Simulation summary

Q: What does DFT-r2SCAN give for TiNbSi (titanium niobium silicide) in #62?
A: The incompressibility is 161 GPa.

Q: What does r2SCAN+rVV10 give for Cu3Te4 (copper telluride) in #12?
A: The incompressibility is 30 GPa.